Computed values

Q: What does one-shot HSE06 on r2SCAN+rVV10 orbitals and geometries give for a vacuum-separated Hf0.5Zr0.5O2 (011) slab containing 7 cation layers and constructed from the monoclinic structure (space group P21/c) (Hf planes alternating with Zr planes, no capping or adsorbates) (remark: this method missed its lab check; the k-mesh can miss a band edge)?
A: The ionisation energy (from the bulk band edge, face with the higher vacuum level) is 7.46 eV and the ionisation energy (from the bulk band edge, face with the lower vacuum level) is 7.06 eV.

Q: What does r2SCAN+rVV10 give for adsorbed HBr on the distorted bare c-TaN(100) surface (coverage 0.65 per nm², reacted: split into Br (on Ta) and H (on Ta), 1 Br-H bond opened) (remark: the thin slab distorts; the surface is metastable, as it has a lower form)?
A: The nonlocal dispersion term of the adsorption energy is -0.18 eV.

Q: What does harmonic transition-state theory on rev-vdW-DF2 give for the reaction Al(C2H5)2(Cp)* → Al(C2H5)2* + (Cp)* on Al-terminated θ-CuAl2(001) (remark: this method missed its lab check on barriers)?
A: The log10 of the forward rate constant in s⁻¹ (200 °C) is 10.7, the log10 of the forward rate constant in s⁻¹ (300 °C) is 11.1, the log10 of the forward rate constant in s⁻¹ (400 °C) is 11.5, the log10 of the backward rate constant in s⁻¹ (300 °C, per site at unit coverages) is 6.3 and the log10 of the reaction probability per collision from the gas (300 °C) is 0.0.

Task: estimate the binary-encounter-Bethe (BEB) theory on Hartree-Fock orbitals with an ωB97M-V threshold result for gaseous MnS2 (name: manganese disulfide) (remark: not checked against measurements; its ionization threshold is unsure; Hartree-Fock's electronic state may differ from DFT's; spin-contaminated).
Answer: total electron-impact ionization cross section at 10 eV 0.138 Å², total electron-impact ionization cross section at 12 eV 0.945 Å², total electron-impact ionization cross section at 15 eV 2.84 Å², total electron-impact ionization cross section at 20 eV 5.37 Å², total electron-impact ionization cross section at 30 eV 8.38 Å² and total electron-impact ionization cross section at 50 eV 10.4 Å²

Q: What does ωB97M-V//ωB97X-D3(BJ) give for gaseous Bi(vinyl)2 (name: divinylbismuth) (remark: not checked against measurements)?
A: The vertical ionization energy is 7.01 eV, the adiabatic ionization energy is 6.99 eV, the vertical electron affinity is 1.12 eV, the adiabatic electron affinity is 1.24 eV and the anion vertical detachment energy is 1.24 eV.

Q: What does DFT-LDA give for an α-In2Se3-type monolayer of In2S3 (at +2% biaxial strain, relaxed from a polar start, fourfold metal below and sixfold above) (remark: not checked against measurements)?
A: The valence band maximum relative to the vacuum above is -7.254 eV and the conduction band minimum relative to the vacuum above is -6.204 eV.

Task: estimate the RPBE//rev-vdW-DF2 result for SiHCl surface species on a Mo3Si(110) slab with silicon termination (remark: the same calculation in rev-vdW-DF2 missed its lab check; some starts fell apart, so it may be short-lived).
Answer: formation energy (against SiH4(g), HCl(g) and H2(g)) -1.28 eV

Q: What does ωB97M-V//ωB97X-D3(BJ) give for the gas-phase ion-pair formation e⁻ + RuMe → Ru⁺ + CH3⁻ + e⁻ (remark: not checked against measurements; an atom's spin-orbit lowering may be too small)?
A: The thermochemical threshold energy at 0 K is 9.17 eV.

Task: estimate the DFT (PBEsol) result for rutile TiO2 with 1 Mg for Ti and 1 W for Ti in 8 formula units (lowest arrangement found, stress-free, space group P1, the ideal rutile cell's axes a ≤ b, single domain at 0 K and fixed strain) (remark: the same calculation in r2SCAN+rVV10 missed its lab check; seems to include a switch that may be irreversible; the cell is polar, so this may be a frozen ferroelectric's response; undoped rutile TiO2 comes out much too soft).
Answer: permittivity between fields of ±1 MV/cm (along b) 146, polarization induced by 1 MV/cm (along b, in the stiffer sense) 9.60 μC/cm², energy density stored at 1 MV/cm (along b, in the stiffer sense) 4.91 J/cm³, polarization induced by 1 MV/cm (along b, in the softer sense) 16.08 μC/cm² and energy density stored at 1 MV/cm (along b, in the softer sense) 4.40 J/cm³

Q: What does r2SCAN ΔSCF on r2SCAN+rVV10 geometries give for a C atom (bonded to 3 C and Ru; C-C 1.43 to 1.49 Å, C-Ru 2.21 Å) of intact adsorbed Ru(EtCp)2 on Rh(111) (clean surface) (adsorbate coverage of 1.01 per nm²) (remark: its lab check passed, but had no case like this; partly dissociated, with a bond stretched by over 18%)?
A: The core-level C 1s binding energy (from the Fermi level, calibrated to one measured line) is 284.70 eV.

Task: estimate the CCSD(T)//ωB97X-D3(BJ) result for the gas-phase dissociative ionization e⁻ + Ni(CO)(CNMe) → Ni(CO) + CNMe⁺ + 2 e⁻ (CNMe: methyl isocyanide) (remark: not checked against measurements; some of this molecule's thresholds have a large triples correction).
Answer: thermochemical threshold energy at 0 K 13.41 eV

Task: estimate the r2SCAN+rVV10 result for an unsupported 6-cation-layer (101) slab cleaved from ferroelectric o-HfO2 (Pca21) (P ∥ c, 3 H2O(ads) per face and 1 H⁺ transferred (+ face → − face) per 36 Å² cell) (remark: not checked against measurements; sensitive to the arrangement of H; the k-mesh can miss a band edge).
Answer: ionisation energy (polarization's positive face) 5.46 eV, ionisation energy (polarization's negative face) 5.65 eV, electron affinity (polarization's positive face) 0.91 eV, electron affinity (polarization's negative face) 1.10 eV and theoretical band gap (counting any surface states) 4.55 eV

Q: What does r2SCAN+rVV10 give for a shorted BaTiO3-based FeCAP (P4mm phase, (001) orientation) with Ag(001) electrodes (17 cation planes thick, ending in TiO2, fcc Ag strained to fit the film, abrupt single-domain model) (remark: not checked against measurements; carriers spilled into the film in r2SCAN+rVV10, so barriers and fields reflect a pinned band edge, not the interface)?
A: The out-of-plane polarization in the film's middle as a share of the bulk's is 59 %.

Q: What does r2SCAN+rVV10//rev-vdW-DF2 give for Ta(C2H4)(CH3)3Cl* dissociation to Ta(CH3)3Cl* + C2H4* on Al3Ta(110)-Al (remark: this method puts whole depositions too far uphill)?
A: The reaction energy (each species adsorbed separately) is -0.39 eV.

Q: What does r2SCAN (VASP) give for Pd_Au at the ISF on the (111) plane in Au (Fm-3m, #225) (remark: this method missed its lab check)?
A: The change in the fault energy per 1% of sites (estimated for a dilute random solution) is 3.0 mJ/m².

Q: What does r2SCAN on PBEsol geometries give for fluorine atoms randomly occupying carbon lattice sites in TaC (Fm-3m, #225) (6% of C sites, equivalent to 2.9 per 100 total lattice sites)?
A: The density of states at the Fermi level is 0.30 states/(eV atom).

Q: What does HSE06 ΔSCF give for a Si atom (bonded to 1 O at 1.72 Å and 2 Si at 2.40 Å; 0.0 Å from the defect's centre; 0.2 Å into the Si from the Si/SiO2 interface at the channel's upper face) at a Si dangling bond (backed by two Si and one O) (charge -1; 0.2 Å into the Si from the Si/SiO2 interface at the channel's upper face) in a stack of HfO2/SiO2 on Si(001) (model 2) (remark: atoms' shifts narrowly missed their lab check; one small model of the interface; the frozen core made Si's shifts 12% too large in test molecules)?
A: The core-level Si 2p binding-energy shift (relative to the same atom without the defect) is -1.68 eV.

Task: estimate the hybrid DFT (HSE06) result for a V_O + NH complex near the a-HfO2/a-In2O3 interface (within non-crystalline In2O3, 6.5 Å from interface no. 1) (remark: one site in one model; shallow levels aren't counted; the passivant doesn't stay bonded at the defect).
Answer: stable charge with the Fermi level at the VBM of amorphous In2O3 2 e and stable charge with the Fermi level at the CBM of amorphous In2O3 0.00 e

Q: What does hybrid DFT (HSE06) give for Na/Ga co-substituted wurtzite ZnO with cation-site fractions of 4.17% Na and 4.17% Ga (0 GPa, Zn44Na2Ga2O48 quasirandom supercell, single configuration) (remark: not checked against measurements)?
A: The static permittivity perpendicular to c (at fixed strain) is 8.06 and the static permittivity along c (at fixed strain) is 9.02.

Task: estimate the ωB97M-V//ωB97X-D3(BJ) result for the gas-phase dissociative ionization e⁻ + GeCl3(Me-amd) → GeCl2(Me-amd)⁺ + Cl + 2 e⁻ (Me-amd: N,N'-dimethylacetamidinato) (remark: not checked against measurements).
Answer: thermochemical threshold energy at 0 K 9.58 eV

Q: What does DFT (r2SCAN) give for substitutional tungsten on an tantalum site in a-TaB2 (average over sites) (remark: not checked against measurements; a learned potential made the glass)?
A: The substitution energy (against bulk W and bulk Ta) is 1.18 eV.

Q: What does LAK on r2SCAN geometries give for an O atom (bonded to 1 In and 3 Zn at 2.04 to 2.12 Å) in a-InGaZnO4 at a low density of 4.75 g/cm³ (quenched structure 4, no defects) (remark: such values missed their lab check; a learned potential made the glass)?
A: The quadrupole coupling C_Q of ¹⁷O is 2.35 MHz.

Task: estimate the B2GP-PLYP-D3(BJ)//ωB97X-D3(BJ) result for the gas-phase dissociative ionization e⁻ + GaFCl2 → GaCl2 + F⁺ + 2 e⁻ (remark: not checked against measurements).
Answer: thermochemical threshold energy at 0 K 22.54 eV

Task: estimate the transition-state theory on HSE06-D3(BJ)//r2SCAN+rVV10 result for acetylacetone (enol) adsorbed on amorphous SiO2 with 4.1 OH per nm² (1.45 nm² cell, gas at 10 Pa) (remark: not checked against measurements; one patch of a glass that a learned potential made; the slab has a lower form).
Answer: log10 of the equilibrium fractional coverage by the intact molecule, ignoring reactions (250 °C) -3.3